{"compound": "β-Si3N4", "system": "Si-site Sr, charge -2, Sr relaxed off the site, like an interstitial beside a vacancy, no free-carrier scattering, 1e20 defects/cm³, averaged over directions", "method": "PBEsol (partly with r²SCAN force constants) + T-matrix and Boltzmann transport", "remark": "the same calculation in r2SCAN missed its lab check on dopants that give free carriers; the defect's scattering is probably a little low; this method makes the pure crystal's conductivity far too high", "phonon thermal conductivity at 200 K [W m⁻¹ K⁻¹]": 68.9, "phonon thermal conductivity at 400 K [W m⁻¹ K⁻¹]": 43.8, "phonon thermal conductivity at 600 K [W m⁻¹ K⁻¹]": 33.5}
{"compound": "cubic CuZn", "space_group": "Pm-3m, No. 221", "system": "in shear on (112) along [-1-11], other stresses relaxed", "method": "DFT-r2SCAN", "strain energy at 1.4% shear strain [meV per atom]": 0.1, "strain energy at 3.5% shear strain [meV per atom]": 0.5, "strain energy at 4.4% shear strain [meV per atom]": 0.9, "strain energy at 5.2% shear strain [meV per atom]": 1.2, "strain energy at 5.7% shear strain [meV per atom]": 1.4, "strain energy at 6.1% shear strain [meV per atom]": 1.6}
{"compound": "amorphous In-Ga mixed oxide with a molar In-to-Ga ratio of 2:1", "system": "O atom (bonded to 3 In and 1 Ga at 1.85 to 2.39 Å), defect-free, quenched sample 7", "method": "LAK on r²SCAN geometries", "remark": "such values missed their lab check; a learned potential made the glass", "¹⁷O C_Q [MHz]": 2.27}
{"compound": "dissociation of adsorbed MoCl5 into adsorbed MoCl4 and adsorbed Cl on the Si-terminated (110) surface of Mo3Si precovered with 7.4 Cl per nm²", "system": "1.35 nm² cell", "method": "optB88-vdW//rev-vdW-DF2", "remark": "the same calculation in rev-vdW-DF2 missed its lab check on clean surfaces' barriers; the layer rearranges into a higher form than its reference, and a lower one may exist", "reaction barrier measured from the adsorbed reactant [eV]": 1.15, "saddle-point energy with respect to the gaseous reactant [eV]": 0.15}
{"compound": "InGaZnO4 (R3m) with B on 6.25% of the Zn sites (7.7×10²⁰ cm⁻³)", "system": "crystal with Ga and Zn in separate layers, periodic array of neutral dopants, at the undoped r2SCAN lattice, site symmetry m, no spin-orbit coupling", "method": "TASK on r²SCAN geometries", "remark": "not checked against measurements; another form is close in energy, and other methods may prefer it", "E_F − E_C (rigid-band approximation, undoped host at the same electron concentration) [eV]": 0.918, "Fermi-level density of states N(E_F) for the same number of electrons in rigid host bands [per eV per cm³]": 1.5e+21}
{"compound": "Al(iPr-amd) adsorbed on Al/Cu-terminated η2-CuAl(001) (axes b < c < a)", "system": "iPr-amd: N,N'-diisopropylacetamidinate", "method": "rev-vdW-DF2", "longest C-N bond length in the adsorbate [Å]": 1.50}
{"compound": "(2×1)-reconstructed diamond(100) surface, each dimer carbon bonded to a single H", "system": "etch step (*C)2(*CH)CH + NF2(g) → (*C)2(*CH)C• + NHF2(g) (NF2• taking H), 1.01 nm² cell", "method": "r²SCAN+rVV10", "remark": "its k-points omit Γ, so the gap may be too wide", "bottom of the slab's unoccupied states relative to vacuum at the end of the step, with any evolved gas removed [eV]": -1.73}
{"compound": "manganese at the coincidence-lattice interface of rhodium (111) with the nitrogen-terminated (0001) face of WC-type TaN", "system": "most stable site, one solute atom per 1.00 nm², matched at 16:13 surface cells, rotated by 13.9°, TaN strained by 1.5% and 1.5%", "method": "DFT-r2SCAN", "remark": "an idealized interface, with no sites tried inside the TaN", "shortest Mn-N distance from the solute [Å]": 2.12, "shortest Mn-Rh distance from the solute [Å]": 2.62, "Bader partial charge of the Mn impurity atom [e]": 1.07, "Hirshfeld-projected local moment on the Mn impurity atom [μB]": 3.86, "V_Voronoi of the Mn solute [Å3]": 12.9}